Computed values

[HSE06-D3(BJ)//r2SCAN+rVV10] α-PdCl₂(110) surface, reaction Pd(N2H4)2* + 2 Cl* → Pd vacancy + PdCl2(N2H4)2(g) at a top Pd atom (originally bonded to 4 Cl), A = 1.55 nm² per surface cell (remark: not checked against measurements): desorption energy (E_des) of the etch product = 4.00 eV
[HSE06 on r2SCAN geometries] amorphous oxide with a metal composition of In:Ga:Zn = 1:3:6, Ga atom (bonded to 4 O at 1.82 to 1.88 Å), pristine, quenched model 5 (remark: such values missed their lab check; a learned potential made the glass): gallium-71 quadrupolar coupling C_Q = -12.7 MHz
[harmonic transition-state theory on rev-vdW-DF2] decomposition of adsorbed Co(CH₂CCH₂)(CO) to adsorbed Co(CO) and adsorbed CH₂CCH₂ on the Co(0001) surface (remark: this method missed its lab check on barriers; the saddle has no imaginary mode on a rigid slab): lg(k_fwd/s⁻¹) at 200 °C = 5.9, lg(k_fwd/s⁻¹) at 300 °C = 7.2, lg(k_fwd/s⁻¹) at 400 °C = 8.2
[HSE06 on r2SCAN geometries] amorphous-phase In₂O₃, O atom (bonded to 4 In at 2.13 to 2.29 Å) (the lower in coupling of 2 such), pristine, quenched model 7 (remark: such values missed their lab check; a learned potential made the glass): ¹⁷O quadrupole coupling C_Q (eQV_zz/h) = -2.02 MHz
[PBEsol ΔSCF on HSE06 geometries] HfO₂/SiO₂ gate stack on Si(001), O atom (bonded to 1 Si at 1.61 Å and 2 Hf at 2.15 to 2.32 Å; 3.3 Å from the defect's centre; 0.4 Å into the amorphous HfO2 from the SiO2/HfO2 interface nearest the channel's lower face) at Si on Hf's site (charge 0; 1.9 Å into the amorphous HfO2 from the SiO2/HfO2 interface nearest the channel's lower face) in a stack (remark: atoms' shifts narrowly missed their lab check; one small model of the interface; includes a wider rearrangement of the stack): ΔBE (O 1s, same atom, with defect minus without) = -0.76 eV, contribution of initial-state effects to the oxygen 1s XPS shift compared with the same atom without the defect = -0.93 eV, core-hole screening contribution to the O 1s shift with respect to the same atom in the absence of the defect = 0.17 eV
[CCSD(T)//ωB97X-D3(BJ)] the gas-phase dissociative ionization e⁻ + WF5(SH) → WF5 + SH⁺ + 2 e⁻ (remark: not checked against measurements; some of this molecule's thresholds have a large triples correction): thermochemical threshold at 0 K = 12.67 eV
[HSE06//r2SCAN+rVV10] α-quartz SiO2(10-10) with 7.6 vicinal silanols per nm², after adsorbing 4.6 HCl per nm², removal of one surface atom as H2O(g), 1.31 nm² cell (remark: not checked against measurements; an upper bound): lowest-energy removal cost among the sites examined, any ligands taken off the surface = 0.89 eV
[RPBE on rescaled rev-vdW-DF2 geometries] subsurface interstitial F under the stepped Rh(211) surface, the most weakly bound atom of an adsorbed layer of 5.6 F atoms/nm² (4 per cell), with the others left on the surface, most stable site up to 2.15 Å deep (remark: the same calculation in rev-vdW-DF2 missed its lab check on pure metals; metastable, as a structure with a displaced host atom lies lower): energy relative to adsorbed F = 4.30 eV
[HSE06 on r2SCAN+rVV10 geometries] Y-substituted wurtzite AlN (33.3% cation-site substitution), (0001) epitaxial film, -2% biaxial strain, alloy modeled by one Al₃₂Y₁₆N₄₈ SQS, polarization reversal of 48 formula units along the lowest path found without constraints: calculated electronic band gap (at the transition state) = 3.96 eV
[HSE06 hybrid DFT] beta-Ga₂O₃, Li at the Ga position, charge -1, spin 1/2, on the Ga site with 4 O at a mean 1.84 Å, about Cs symmetry, nucleus: Ga with 4 O at 1.83 to 1.86 Å, 4.27 Å from the atom with the most spin (remark: the isotropic part lacks core polarization): smallest-magnitude principal value of the ⁶⁹Ga hyperfine tensor = -3.18 MHz, intermediate-magnitude principal value of the ⁶⁹Ga hyperfine tensor = -3.70 MHz, gallium-69 hyperfine parameter along the principal axis of strongest coupling = -4.03 MHz
[TASK on r2SCAN+rVV10 geometries] 2H-WSe2 (P63/mmc) with Mn on 4.17% of the W sites (6.7×10²⁰ cm⁻³), bulk layered crystal, periodic array of neutral dopants, at the undoped r2SCAN+rVV10 lattice, site symmetry mm2, no spin-orbit coupling (remark: not checked against measurements; another form is close in energy, and other methods may prefer it): E_c(0.25 of K→H) − E_CBM in the undoped host = 0.097 eV, shift on doping of the conduction valley located 0.25 of the way from K to H relative to the conduction band minimum = -0.003 eV, depth of the valence valley at K below the valence band edge in the undoped host = 0.222 eV
[r2SCAN+rVV10//rev-vdW-DF2] the reaction Ru(dmbd)(CO)3* → Ru(CO)3* + dmbd* on Al-terminated RuAl(100) precovered with 14.9 Al per nm², 1.61 nm² cell, dmbd: 2,3-dimethylbutadiene (remark: the same calculation in rev-vdW-DF2 missed its lab check on clean surfaces' barriers; the barrier may be far too high, as the path may not begin at the reactant's lowest pose; the layer is metastable; only an estimate, as no saddle converged; further bonds break past the saddle): TS energy vs. gas-phase reactant = -0.88 eV
[LAK on r2SCAN geometries] amorphous oxide with a metal composition of In:Ga:Zn = 4:1:1, O atom (bonded to 3 In and 1 Zn; 2.39 Å from the defect) at two interstitial H from a split H2 (charge 0; as one H on metal and a hydroxyl; the metals nearest to either H are In at 1.8 Å, In at 2.6 Å, In at 2.6 Å, In at 2.6 Å and In at 2.7 Å) (remark: such values missed their lab check; a learned potential made the glass): ¹⁷O quadrupole coupling C_Q (eQV_zz/h) = 3.90 MHz
[r2SCAN on r2SCAN+rVV10 geometries] 2H-MoS₂ (space group P63/mmc) with I replacing 2.08% of the S atoms (7.7×10²⁰ cm⁻³), ordered uncharged dopants in a bulk layered crystal, r2SCAN+rVV10-optimized lattice of the undoped material, spin-orbit effects ignored (remark: not checked against measurements; its carriers are neither clearly free nor bound): calculated doped-minus-undoped band gap difference using the host-like band edges = -0.076 eV
[binary-encounter-Bethe (BEB) theory on G0W0 levels//ωB97X-D3(BJ)] gaseous HfS, name: hafnium monosulfide (remark: not checked against measurements): total electron ionization cross section at 8 eV = 0.157 Å², total electron ionization cross section at 10 eV = 1.09 Å², total electron ionization cross section at 12 eV = 2.78 Å², total electron ionization cross section at 15 eV = 4.96 Å², total electron ionization cross section at 20 eV = 7.38 Å², total electron ionization cross section at 30 eV = 9.82 Å²
[r2SCAN meta-GGA] amorphous ternary oxide containing gallium and zinc in a mole ratio of 1 to 5, Zn atom (bonded to 4 O; 2.46 Å from the defect) at interstitial H (charge -1; as a hydroxyl; nearest metals Zn at 2.5 Å, Zn at 2.5 Å, Zn at 2.8 Å, Zn at 2.9 Å and Ga at 3.0 Å) (remark: such values missed their lab check; a learned potential made the glass; metals trap two of the electrons, and in HSE06 such forms are almost never as stable as charge +1; includes a lasting rearrangement of the glass): zinc-67 quadrupolar coupling C_Q = -20.1 MHz, electric-field-gradient (EFG) asymmetry η = 0.59